1. BaPtAu₄ [Cmmm], P = 4 GPa: SevenNet-0 (machine-learned potential) volume per atom 21.6 A^3/atom
2. ZrPtSe₂Te₂ [C2/m]: rVV10 volume per atom 26.1 A^3/atom
3. CsNa2InCl6 [R3]: PET-OMat-S (machine-learned potential) volume per atom 30.3 A^3/atom
4. Sr6Al4AsP7 [P1]: DFT (r2SCAN) volume per atom 25.2 A^3/atom
5. Hf₂InN [R3m]: hybrid DFT (HSE06) volume per atom 16.8 A^3/atom
6. YPdAuAg [F222]: DFT-PBEsol volume per atom 18.2 A^3/atom
7. TaNbTi₂C₃ [R3m]: DFT (r2SCAN) volume per atom 11.9 A^3/atom
8. InGa5BSb7 [R3m]: DFT (LDA) volume per atom 27.1 A^3/atom
9. LaCoAl₅ [P4/mmm], P = 1.5 GPa: DFT-PBEsol volume per atom 17.9 A^3/atom
10. MgZr₂Cu [P4mm]: MS-B86bl volume per atom 20.1 A^3/atom
11. Li₃ClI₂ [Imm2], biaxially strained by -1.5% in the (001) plane: DFT (r2SCAN) volume per atom 28.1 A^3/atom
12. Cd₂MgS₂Te [P3m1]: TPSSh volume per atom 28.0 A^3/atom